DFT results

At the r²SCAN level, hexagonal NbNi6Al [P-6m2] shows an average Bader volume of Nb of 12.1 Å^3, an average Bader volume of Ni of 12.4 Å^3 and an average Bader volume of Al of 5.3 Å^3.
According to r²SCAN, trigonal AgIrAsO6 [P-31c] has an average Bader volume of Ag of 15.9 Å^3, an average Bader volume of Ir of 11.2 Å^3, an average Bader volume of As of 6.2 Å^3 and an average Bader volume of O of 12.1 Å^3.
At the r²SCAN level, monoclinic K2ZnP4O12 [Cc] shows an average Bader volume of K of 20.1 Å^3, an average Bader volume of Zn of 8.9 Å^3, an average Bader volume of P of 2.9 Å^3 and an average Bader volume of O of 16.1 Å^3.
At the r²SCAN level, cubic Y12Co6Si [Im-3] shows an average Bader volume of Y of 19.8 Å^3, an average Bader volume of Co of 25.7 Å^3 and an average Bader volume of Si of 43.1 Å^3.
According to r²SCAN, Zn2NBr [Pna21] has an average Bader volume of Zn of 13.3 Å^3, an average Bader volume of N of 14.1 Å^3 and an average Bader volume of Br of 31.4 Å^3.
At the r²SCAN level, rhombohedral Sc4Ir2Pd [R-3m] shows an average Bader volume of Sc of 11.2 Å^3, an average Bader volume of Ir of 32.8 Å^3 and an average Bader volume of Pd of 21.3 Å^3.
At the r²SCAN level, monoclinic Rh2SnAs [P21/m] shows an average Bader volume of Rh of 17.1 Å^3, an average Bader volume of Sn of 18.3 Å^3 and an average Bader volume of As of 15.8 Å^3.
According to r²SCAN, rhombohedral YFe3 [R-3m] has an average Bader volume of Y of 15.2 Å^3 and an average Bader volume of Fe of 16.0 Å^3.
At the r2SCAN+rVV10 level, monoclinic NaOH·4H2O [C2] shows an average Bader volume of Na of 9.1 Å^3, an average Bader volume of O of 19.1 Å^3 and an average Bader volume of H of 1.7 Å^3.
According to r²SCAN, Au2CuAl [Fm-3m] has an average Bader volume of Au of 21.5 Å^3, an average Bader volume of Cu of 11.1 Å^3 and an average Bader volume of Al of 6.4 Å^3.
According to r2SCAN+rVV10, triclinic C19H13ClN2O2 [P-1] has an average Bader volume of C of 10.3 Å^3, an average Bader volume of H of 6.3 Å^3, an average Bader volume of O of 18.6 Å^3, an average Bader volume of N of 10.1 Å^3 and an average Bader volume of Cl of 30.1 Å^3.
According to r2SCAN+rVV10, SrCaPdZn [R3m] has an average Bader volume of Sr of 30.2 Å^3, an average Bader volume of Ca of 31.3 Å^3, an average Bader volume of Pd of 35.5 Å^3 and an average Bader volume of Zn of 24.7 Å^3.